1. NbSiC2 (space group P3m1), -2.4% biaxial strain in the (0001) plane, other dimensions held: DFT (PBE) N(E) within ~0.2 eV of EF 0.272 states/eV per atom, strain energy 20.86 meV per atom, mean in-plane stress σ∥ (positive = tensile) -11.57 GPa
2. molybdenum rhenium selenide (MoReSe4) (space group Cm), under uniaxial strain of -2.4% in the [100] direction: rev-vdW-DF2 calculated E_gap 0.0 eV
3. GaSiGe2 (space group P2): PET-OMat-S (machine-learned potential) average volume per atom 18 Å³ per atom
4. Pd4Ba2PAs3 (space group P4mm), +1% isotropic strain within the (110) plane: PET-OMat-S (machine-learned potential) strain energy 1.229 meV per atom, mean in-plane stress σ∥ (positive = tensile) 0.819 GPa